crystal & symmetry & theory & result \\
\hline
LiNa2O3 & Cm, No. 8 & DFT-PBEsol & relative permittivity εr (electronic contribution, averaged over directions) 2.630; static refractive index n(0) averaged over directions 1.622 \\
GaPtZr4 & I422, No. 97 & PET-OMat-S (machine-learned potential) & average volume per atom 20.5 Å³/atom \\